tetragonal Cs2InBiBrCl5 (space group I4mm, no. 107) by PET-OMat-S (machine-learned potential) (remark: doubtful: the cell and its end members may not have kept one structure) → energy of mixing from Cs2InBiCl6 and Cs2InBiBr6 in the Fm-3m structure -1.991 meV/atom
tetragonal Cs2InBiBr4Cl2 (space group I4/mmm, no. 139) by PET-OMat-S (machine-learned potential) (remark: doubtful: the cell and its end members may not have kept one structure) → energy of mixing from Cs2InBiCl6 and Cs2InBiBr6 in the Fm-3m structure 0.720 meV/atom